* Fe₂HNi in Immm, #71: DFT-r2SCAN ρ_calc 7.74 g cm⁻³, E_compound − E_competing phases 78 meV/atom, cohesive energy Ec 4.05 eV/atom, Fermi-level density of states 0.51 per eV per atom
* ScAlBr4Cl2 in C2: TASK calculated Eg 3.91 eV
* BiSe₂Tl in R3̄m, #166, temperature: 600, bands: hse06, carriers: electrons, doping: 19: perturbation theory (r2SCAN) AMSET input high-frequency relative permittivity 16.6
* Bi₂Pb₃Te₆ in C2/m, #12: r2SCAN+rVV10 (remark: without LO-TO splitting) highest-frequency Γ mode without LO–TO splitting 118 cm⁻¹
* BeIn2Te4 in I-4, (101) surface: DFT-r2SCAN surface energy per unit area 0.36 J m⁻²
* Ca₅P₈ in C2/m, #12, (101̄) surface plane: DFT-r2SCAN surface energy per unit area 0.66 J m⁻²
* Pt₃Se₄ in R3̄m, #166, (0001) surface plane: r2SCAN+rVV10 surface energy per unit area 0.30 J m⁻²
* BeS₂Zn in Pmn2₁, #31, (010) surface plane: DFT-r2SCAN surface energy per unit area 0.62 J m⁻²
* Al₂AuRbTe₄ in P1, #1: DFT-r2SCAN atomic volume 37.9 Å^3/atom
* LiYS2 in R-3m, (0001) surface: DFT-r2SCAN surface energy per unit area 0.37 J m⁻²
* spinel GeNi₂O₄, (100) surface plane: r2SCAN+U surface energy per unit area 1.66 J m⁻²
* Cd₄CsHg₂KTe₇ in Cmm2, #35: DFT-HSE06 calculated Eg 1.70 eV
* V2CH in P3m1: DFT-r2SCAN net magnetization 0.00 μ_B/atom
* Sn3GeO6 in R3, (0001) surface: DFT-r2SCAN surface energy per unit area 0.03 J m⁻²
* Ca₃O₄Y in R3̄m, #166: DFT-r2SCAN transparency bandwidth above the lowest plasmon energy 3.15 eV, spectral width of the hyperbolic region 0.96 eV, chroma in the L*a*b* color space 75, color coordinate L* 60, red–green coordinate a* 48, color coordinate b* 57
* In2Si2O7 in C2/m, temperature: 300: DFT-r2SCAN phonon thermal conductivity along the c axis at 300 K from r2SCAN Boltzmann transport calculations 10.67 W m⁻¹ K⁻¹
* KMoAs in P63/m: DFT-r2SCAN formation energy per atom -0.37 eV/atom
* InSe₃Y in R3m, #160: evGW0 from r2SCAN Eg^dir (evGW₀) 1.97 eV
* Ga₆Mg₄Pt₇ in Im3̄m, #229: DFT-r2SCAN formation energy per atom -0.77 eV/atom
* CuNi₂Ra₂ in P3̄m1, #164: DFT-r2SCAN G 12 GPa, tensile modulus 31 GPa
* PdPtSeTe in P4₂2₁2, #94: DFT-HSE06 formation energy per atom -0.44 eV/atom
* B₃NSc₃ in P3̄m1, #164, spin-orbit: if heavy: DFT-r2SCAN r2SCAN square-wire resistivity ρ (w = 8 nm, T = 300 K, any SOC correction included) 24.9 μΩ-cm
* Ca₄F₁₅H₄O₈Tm₉ in P6₃mc, #186: DFT-r2SCAN ρ_calc 7.09 g cm⁻³, E_compound − E_competing phases 25 meV/atom
* Ag3CuSi2Te6 in P1, (010) surface: r2SCAN+rVV10 surface energy per unit area 0.41 J m⁻²